Calculated properties

formula; system; functional; remark; quadrupole coupling C_Q of ²H [MHz]; field-gradient asymmetry η
amorphous InGaZnO4 of low density (5.24 g/cm³); "H atom (neighbours Zn at 1.62 Å (which has 3 O), Ga at 1.67 Å (3 O); nearest O at 2.49 and 2.74 Å) at an O vacancy holding one H (charge +1; as H on metal; the missing O was bonded to 1 Ga and 2 Zn; nearest metals Ga at 1.6 Å, Zn at 2.0 Å, Zn at 2.1 Å, Zn at 3.4 Å and Ga at 3.6 Å)"; LAK on r2SCAN geometries; "such values missed their lab check, which had only other elements; a learned potential made the glass"; 0.094; 0.28